Calculated properties

* gas-phase reaction W(CO)5(PF3) → W(CO)5 + PF3: a collision-limit estimate on CCSD(T)//PBE0-D3(BJ) (remark: not checked against measurements) upper limit of log10 k∞ (k∞ in s⁻¹) at 200 °C -1.4, upper limit of log10 k∞ (k∞ in s⁻¹) at 300 °C 2.2, upper limit of log10 k∞ (k∞ in s⁻¹) at 400 °C 4.6
* O2 adsorbed on the amorphous Ta2O5 surface carrying 4.7 OH per square nanometre, coverage 0.79 per nm², intact: RPBE-D3//r2SCAN+rVV10 (remark: not checked against measurements; one small patch, and a learned potential made the glass; the surface is metastable, as it has a lower form) binding energy to the surface (negative if bound) -0.16 eV
* β-Si3N4(0001) with 6.0 NH2 and 6.0 NH per nm², reaction N-H* + CoCp(CO)2 → N-Co(CO)2* + CpH (first ligand exchange), 1.50 nm² cell: HSE06-D3(BJ)//r2SCAN+rVV10 with a ωB97M-V cluster correction (remark: not checked against measurements) reactant adsorption energy (negative if bound) -0.55 eV, reaction energy ΔE, separated reactants → separated products 1.76 eV
* bare AlN(10-10), band of the antisymmetric Al-N stretch of N bonded to three Al and Hf (the 3rd highest in wavenumber of 3 such; one mode per cell) at the reacting site after the step Hf(NMe2)4 → Hf(NMe2)3* + NMe2*, 0.9 nm² cell: rev-vdW-DF2 (remark: the product may have lower forms) harm. freq. 659 cm^-1
* polar o-phase ZrO2 (Pca2_1) doped with Mg on 3.12% of cation sites, with 1.56% of the O sites vacant for charge compensation and a further 3.12% vacant uncompensated, stress-free, one quasi-random Zr31MgO61 cell, uniform polarization reversal through the tetragonal structure: r2SCAN+rVV10 (remark: not checked against measurements) ferroelectric switching barrier 42.5 meV per formula unit, energy of the switched state relative to the initial state, with the dopant sites unchanged 19.9 meV per formula unit, half the switched polarization along c 49.7 μC cm⁻²
* interstitial O near the interface of amorphous Al2O3 on amorphous InGaZn4O7, 4.3 Å into the amorphous InGaZn4O7 from interface 1, bonded to 1 Ga + 1 In + 2 Zn at charge 0, bonded to 2 Al + 1 In + 1 Zn at charge -2, Fermi level at the VBM of amorphous InGaZn4O7, against O2 molecules: hybrid DFT (HSE06) (remark: one site in one model; the defect moves or rebonds away from this site; not checked against measurements) ΔEf, charge state 0 1.01 eV
* indium zinc oxide (amorphous, 1 In per 3 Zn), Zn atom (bonded to 4 O; to 5 O without the defect; 2.27 Å from the defect) at interstitial H (charge -1; as a hydroxyl; nearest metals Zn at 2.3 Å, Zn at 2.4 Å, Zn at 2.5 Å, Zn at 2.5 Å and Zn at 2.5 Å): HSE06 on r2SCAN geometries (remark: such values missed their lab check; a learned potential made the glass; it may ionize in a larger cell; metals trap two of the electrons, and in HSE06 such forms are almost never as stable as charge +1) C_Q(⁶⁷Zn) 21.3 MHz
* unstrained Si0.25Ge0.75(001) with an overlayer of SiO2, added F atom (bonded to 1 Ge at 1.76 Å; 0.2 Å into the amorphous SiO2 from the interface) at a Ge dangling bond (backed by two Si and one Ge) with added F (charge 0; 0.6 Å into the Si0.25Ge0.75 from the interface) in a stack: hybrid DFT (HSE06) (remark: one small model of the interface; the alloy is an ordered stand-in) IAO atomic charge of fluorine in the electronic ground state -0.53 e
* amorphous Hf0.5Zr0.5O2 on an amorphous SiO2 substrate, Si atom (bonded to 4 O at 1.59 to 1.71 Å; 2.1 Å from the defect's centre; 1.7 Å into the amorphous SiO2 from the interface) at an O vacancy (charge +2; 0.3 Å into the amorphous Hf0.5Zr0.5O2 from the interface) in a stack: PBEsol ΔSCF on HSE06 geometries (remark: atoms' shifts narrowly missed their lab check; one small model of the interface; includes a wider rearrangement of the stack; atoms move off their sites; the frozen core made Si's shifts 12% too large in test molecules) defect-induced shift in the Si 2p binding energy of the same atom 1.72 eV, ΔEB^initial(Si 2p) vs. the same atom without the defect 1.63 eV, final-state term of ΔEB(Si 2p) relative to the same atom in the defect-free model 0.09 eV
* interstitial B at the coincidence interface of tetragonal MoSi2(110) with N-terminated WC-type TaN(0001), one solute atom per 0.71 nm², matched at 4:9 surface cells, rotated by 0.1°, TaN strained by 2.8% and 2.5%: DFT (r2SCAN) (remark: not checked against measurements; an idealized interface, with no sites tried inside the TaN) segregation energy at the most stable site, relative to an interstitial site in bulk MoSi2 (negative = favourable) -2.65 eV
* monoclinic (P21/c) HfO2 with Ca on 6.25% of the cation sites and Ta on 12.5% of the cation sites, stress-free, one quasi-random Hf26Ta4Ca2O64 cell: DFT-PBEsol mean static dielectric constant at fixed strain 19.1, lowest eigenvalue of the clamped static dielectric tensor 15.5, ε2^S (static, ε1^S ≤ ε2^S ≤ ε3^S, principal values) 19.8, maximum principal static dielectric constant, strain-clamped 21.9
* bare Ir(111), band of the skeletal bend at CH bonded to two C and Co (mixed with the antisymmetric Co-C stretch of CH bonded to two C and Co; the lower in wavenumber of 2 such; 2 modes per cell) at the reacting site after the step CoCp(CO)2 → Co(C5H5)(CO)* + CO*, 1.0 nm² cell: rev-vdW-DF2 (remark: not checked against measurements; the product may have lower forms) IR intensity per cell with the field normal to the surface 1.8 km/mol